Computed values

Compound; Space group; Method; Result
NiCu3Ga4Al4; R-3m; DFT-r2SCAN; "second-largest principal plasma energy ħω_p as a fraction of the largest 1; α_sol (flat surface) 27 %; daylight transmittance at a film thickness of 10 nm 35 %; localized surface plasmon resonance quality factor −ε_1/ε_2 at 633 nm 0.69; R at 633 nm 61 %; difference in reflectivity between polarization directions at a wavelength of 633 nm 10 points"
AuCdIn; R-3m; DFT-r2SCAN; "second-largest principal plasma energy ħω_p as a fraction of the largest 1; α_sol (flat surface) 21 %; daylight transmittance at a film thickness of 10 nm 26 %; localized surface plasmon resonance quality factor −ε_1/ε_2 at 350 nm 2.05; R at 350 nm 75 %; difference in reflectivity between polarization directions at a wavelength of 350 nm 2 points"